c-Hf$_{3}$N$_{4}$ by hybrid DFT (HSE06) -> formation enthalpy -1.65 eV/atom
BaCdPF (space group P4/nmm) by hybrid DFT (HSE06) -> formation enthalpy -1.95 eV/atom
Mg$_{2}$Ir$_{2}$SbAs (space group P-4m2) by DFT (r2SCAN) -> formation enthalpy -0.37 eV/atom
NaLi$_{3}$(BF$_{4}$)$_{4}$ (space group P2/m) by DFT (PBEsol) -> formation enthalpy -2.98 eV/atom
NiAs-type TiS by r2SCAN+rVV10 -> formation enthalpy -1.63 eV/atom [observed: formation enthalpy = -65 kcal/mol (298 K)]
TaNbO$_{4}$Br$_{2}$ (space group Cm) by HSE06+D3 -> formation enthalpy -2.21 eV/atom
HfOBr$_{2}$ (space group Immm) by r2SCAN+rVV10 -> formation enthalpy -2.26 eV/atom
Hg$_{2}$Pt$_{3}$O$_{8}$ (space group R-3m) by DFT (r2SCAN) -> formation enthalpy -0.57 eV/atom
ErBeSi (space group P6$_{3}$/mmc) by DFT (r2SCAN) -> formation enthalpy -0.70 eV/atom
LaNiAs (space group P-6m2) by DFT (r2SCAN) -> formation enthalpy -1.16 eV/atom
Li2InAl (space group F-43m) by DFT (r2SCAN) -> formation enthalpy -0.27 eV/atom
CeCo6Ni6B6 (space group R-3m, No. 166) by DFT (r2SCAN) -> formation enthalpy -0.32 eV/atom
Rb$_{2}$HfF$_{6}$ (space group P-3m1) by DFT (r2SCAN) -> formation enthalpy -3.70 eV/atom
YZr$_{3}$S$_{6}$ (space group C2/m) by DFT (r2SCAN) -> formation enthalpy -1.99 eV/atom
Na2OsO4 (space group Cmmm) by DFT (r2SCAN) -> formation enthalpy -1.47 eV/atom
Na$_{5}$AgBi$_{2}$ (space group P-6m2) by DFT (r2SCAN) -> formation enthalpy -0.41 eV/atom
LiPt$_{2}$Cu (space group P-3m1) by DFT (r2SCAN) -> formation enthalpy -0.39 eV/atom
LiZnO (space group R-3m) by rev-vdW-DF2 -> formation enthalpy -1.34 eV/atom
KSc(SO$_{4}$)$_{2}$ (space group P-3) by r2SCAN+rVV10 -> formation enthalpy -2.25 eV/atom
AgPbO2 (space group C2/m) by DFT (r2SCAN) -> formation enthalpy -0.72 eV/atom
Ba2HgMoO6 (space group Fm-3m) by hybrid DFT (HSE06) -> formation enthalpy -2.07 eV/atom
montroydite (HgO) (space group Pnma) by rev-vdW-DF2 -> formation enthalpy -0.39 eV/atom [observed: formation enthalpy = -90.83 kJ/mol (montroydite (red, orthorhombic), 298.15 K)]
Rb$_{2}$AgBiBr$_{6}$ (space group I4/m) by r2SCAN+rVV10 -> formation enthalpy -1.25 eV/atom
CeNa$_2$Se$_3$ (space group Cmmm) by r2SCAN+rVV10 -> formation enthalpy -1.59 eV/atom